Computed values

Formula	Symmetry	Theory	Result
Sc-Hf-Al compound Sc2HfAl6	P6/mmm	r2SCAN	ε″ (interband, 0.5 eV) 33; ε″ (interband, 0.75 eV) 31; ε″ (interband, 1 eV) 27; ε″ (interband, 1.25 eV) 26; ε″ (interband, 1.5 eV) 23; ε″ (interband, 2 eV) 18
Y-Pd-Zn compound Y4Pd2Zn	R-3m	r2SCAN	ρλ figure of merit along the worst transport axis 19.6 ×10⁻¹⁶ Ω m²